Q: What does r2SCAN meta-GGA give for the post-perovskite PtCaO3 (130) surface?
A: The E_surf is 1.44 J/m^2.

Task: estimate the r2SCAN meta-GGA result for the C54 titanium disilicide (311) surface [Fddd, No. 70].
Answer: E_surf 1.82 J/m^2

Task: estimate the r²SCAN+D4 result for the (221) surface of P [C2/m].
Answer: E_surf 0.13 J/m^2

Q: What does r2SCAN meta-GGA give for the Al5C3N (0001) surface [P63mc, No. 186] (remark: may be polar)?
A: The E_surf is 1.33 J/m^2.

Task: estimate the r2SCAN meta-GGA result for the IrLaO5 (110) surface [P-1, No. 2].
Answer: E_surf 0.20 J/m^2

Task: estimate the r2SCAN meta-GGA result for the lithium monophosphide (101) surface [P21/c, No. 14].
Answer: E_surf 0.36 J/m^2

Q: What does r2SCAN meta-GGA give for the (10-14) surface of V3MoO6 [R3]?
A: The E_surf is 1.74 J/m^2.

Q: What does r2SCAN meta-GGA give for the (221) surface of ZrWO4 [P2/c] (remark: perhaps lowered by a distortion)?
A: The E_surf is 0.78 J/m^2.

Task: estimate the r2SCAN meta-GGA result for the ZrNiAl-type AlPdHo (11-20) surface.
Answer: E_surf 1.42 J/m^2

Task: estimate the r2SCAN meta-GGA result for the Fe9LaSi4 (110) surface [I4/mcm, No. 140].
Answer: E_surf 1.90 J/m^2

Task: estimate the r2SCAN meta-GGA result for the GaNi3Sc3 (130) surface [Cmcm, No. 63] (without spin polarization).
Answer: E_surf 1.51 J/m^2

Q: What does r2SCAN meta-GGA give for the MnBiCa2O6 (11-2) surface [P21/c, No. 14]?
A: The E_surf is 0.73 J/m^2.